{"formula": "CoTiRhSe4", "sg": "Cm, monoclinic", "xc": "r²SCAN", "V/N [A^3/atom]": 19}
{"formula": "CuNiO2", "sg": "Pmmm, orthorhombic", "case": "uniaxial [010] strain of -0.5%", "xc": "r²SCAN", "V/N [A^3/atom]": 10}
{"formula": "HfTiIr4Zn2", "sg": "I-4m2, tetragonal", "case": "(001) in-plane biaxial strain of +1.6%", "xc": "r²SCAN", "V/N [A^3/atom]": 15}
{"formula": "LaCo", "sg": "Cmcm, orthorhombic", "xc": "MACE-MPA-0 (machine-learned potential)", "V/N [A^3/atom]": 23}
{"formula": "ZrTa2Fe3", "sg": "P4/mmm, tetragonal", "case": "ferromagnetic configuration", "xc": "HSE06", "remark": "doubtful", "V/N [A^3/atom]": 16}
{"formula": "Cd3Zn3S2Se4", "sg": "Pm, monoclinic", "case": "(001) in-plane biaxial strain of +1.6%", "xc": "PET-MAD-S 1.6 (machine-learned potential)", "V/N [A^3/atom]": 25}
{"formula": "V2Mn2C3", "sg": "C2/m, monoclinic", "xc": "PET-OMat-S (machine-learned potential)", "V/N [A^3/atom]": 10}
{"formula": "Ti5Pb3", "sg": "P6_3/mcm, hexagonal", "case": "uniaxial [0001] strain of -1.2%", "xc": "r²SCAN", "V/N [A^3/atom]": 20}